First-principles data

bare TiO$_2$-terminated tetragonal SrTiO$_3$(001) after adsorption of 9.9 HF per nm², removal of one surface atom as H2O(g), 1.21 nm² surface cell by HSE06//r2SCAN+rVV10 (remark: not checked against measurements; a rebuilt layer, which a real surface needn't reach; an upper bound) -> energy of removal at the most favourable site found, using surface ligands where any are needed 0.43 eV
clean Pd(100) surface after uptake of 19.8 Cl atoms/nm², removal of one surface atom as PdCl2(g), 1.21 nm² surface cell by RPBE//r2SCAN+rVV10 (remark: not checked against measurements; a rebuilt layer, which a real surface needn't reach; an upper bound; its electronic state is in doubt; r2SCAN+rVV10's magnetism here may be an artefact) -> energy of removal at the most favourable site found, using surface ligands where any are needed 1.58 eV